DFT results

compound  case  theory  remark  energy of the transition state with respect to a lone neutral dangling bond, a free H2 molecule and a hole at the Si VBM [eV]
Si dangling bond back-bonded to two N and one O near the Si2N2O/Si(001) interface  3.5 Å into the amorphous Si2N2O from interface 1, total charge +1, reaction: among the atoms of Si-H + H on an anion, a step that breaks O-H and forms H-H  DFT-HSE06  one path at one site in one model; a more direct path may be much lower; the H2 is bound to the site; not checked against measurements  0.04
Si dangling bond back-bonded to three Si atoms near the Al2O3/Si(001) interface  0.9 Å into the Si from interface 1, the upper (001) face of Si against Al2O3, total charge +1, reaction: Si-H + H on an anion → bare Si + H2  DFT-HSE06  one path at one site in one model; a doubtful saddle; no saddle lies above both ends; this method missed its lab check  0.29